Computed values

anisotropic Eliashberg theory in PBEsol predicts that La₂CCl (space group No. 166) has a superconducting transition temperature from anisotropic Eliashberg theory of 0.3 K.